DFT results

Within rev-vdW-DF2, the band of the bend of OH bonded to Si (mixed with the motion of the slab's own bonds; the lower in wavenumber of 2 such; one mode per cell) at the reacting site after the step O-H* + SiH2I2 → O-SiH2I* + HI on OH-terminated α-cristobalite SiO2(101) with 4.9 single Si-OH groups per nm² (1.6 nm² supercell) (remark: such values missed their lab check in r2SCAN+rVV10; the product may have lower forms; less sure, as it couples to atoms that were held) is found to have a harmonic frequency of 819 cm⁻¹. Within DFT (PBEsol), the band of the rock of NH2 bonded to Ga (mixed with the wag of NH2 bonded to Ga; the 2nd highest in wavenumber of 3 such; 4 modes per cell) on GaN(0001) with a full mixed monolayer on the first-layer Ga atoms (75% NH2, 25% NH3) (1.0 nm² supercell) (remark: the slab has an unscreened polarization field) is found to have an intensity-weighted average harmonic wavenumber of 820 cm⁻¹. Within DFT (PBEsol), the band of the symmetric Mo-O stretch of O bonded to In and Mo (mixed with the skeletal bend at In bonded to six O; one mode per cell) at the reacting site after the step O-H* + MoO2Cl2 → O-MoO2Cl* + HCl on hydroxylated bixbyite In2O3(111), with 3.4 bridging OH per nm² (1.8 nm² cell) (remark: such values missed their lab check in r2SCAN+rVV10; noisy force constants; the product may have lower forms) is found to have a harmonic frequency of 948 cm⁻¹. Within r2SCAN+rVV10, a gain peak (mostly the symmetric C-H stretch of CH3 bonded to O; the lower in wavenumber of 2 such) in the infrared difference spectrum (after less before, reacting groups only, field normal to the surface, 20 cm-1 line width) of the step O-H* + Hf(OMe)4 → O-Hf(OMe)3* + MeOH on hydroxyl-terminated α-Al2O3(0001) (15.3 μ-OH/nm²) (1.4 nm² supercell) (remark: such values missed their lab check in r2SCAN+rVV10; the product may have lower forms) is found to have a harmonic frequency of 2911 cm⁻¹.